crystal, space group, case, theory, remark, result
Ba2ZrFeO6, "Fm-3m, #225", "Ba-site La (La_Ba), 1 of 6 replaced", DFT (PBEsol), -, "near-Fermi-level density of states (DOS, window half-width ≈ 0.4 eV) 0.334 states/eV per atom; spin polarisation near the Fermi level -97.61 %; total magnetization of the cell 5 μ_B; maximum atom-resolved spin moment 1.418 μ_B"
cubic quadruple perovskite CaMn7O12, -, "neutral Mn monovacancy (V_Mn) (6-fold site), 40-atom simulation cell", DFT (PBEsol), not the ground state, "near-Fermi-level density of states (DOS, window half-width ≈ 0.4 eV) 0.217 states/eV per atom; spin polarisation near the Fermi level 43.63 %; total magnetization of the cell 46.99 μ_B; maximum atom-resolved spin moment 3.289 μ_B"
La6In2NO, "Fm-3m, #225", -, r2SCAN+SOC, -, "near-Fermi-level density of states (DOS, window half-width ≈ 0.4 eV) 0.522 states/eV per atom"
MoN, "P6_3/mmc, #194", "Mo-site Au (Au_Mo) (site 2 of 2), 1 of 16 replaced", hybrid DFT (HSE06), -, "near-Fermi-level density of states (DOS, window half-width ≈ 0.4 eV) 0.308 states/eV per atom"
IrCuB, "Fdd2, #43", "neutral interstitial Cu (Cu_i), 24-atom simulation cell", DFT (PBEsol), -, "near-Fermi-level density of states (DOS, window half-width ≈ 0.4 eV) 0.254 states/eV per atom"
CoNi2Cu, "P4/mmm, #123", "neutral Co on the Cu site (Co_Cu), 32-atom simulation cell", SOGGA, -, "near-Fermi-level density of states (DOS, window half-width ≈ 0.4 eV) 1.042 states/eV per atom; spin polarisation near the Fermi level -61.86 %; total magnetization of the cell 24.11 μ_B; maximum atom-resolved spin moment 1.764 μ_B"
Ba10Bi4O3, "I4/mmm, #139", "Bi-site Si (Si_Bi) (9-fold site), 1 of 8 replaced", hybrid DFT (HSE06), -, "near-Fermi-level density of states (DOS, window half-width ≈ 0.4 eV) 0.391 states/eV per atom"
TiBr2I, "Cmcm, #63", "Ti-site Sn (Sn_Ti), 1 of 8 replaced", rVV10, doubtful, "near-Fermi-level density of states (DOS, window half-width ≈ 0.4 eV) 0.805 states/eV per atom; total magnetization of the cell 1.906 μ_B"